First-principles data

Q: What does r2SCAN+rVV10 give for a surface Co atom (bonded to 9 Co, and to Cl of the adsorbate; 0.1 Å above the adsorbate-free surface's top heavy atom; one of 6 alike) beside intact adsorbed TiCl4 on clean Co(0001) (adsorbate coverage of 1.19 per nm²)?
A: The minimum bond distance r_min(Co–Co) is 2.41 Å, the Co-Co bond length (max) is 2.48 Å and the d(Co–Cl_ads) is 2.43 Å.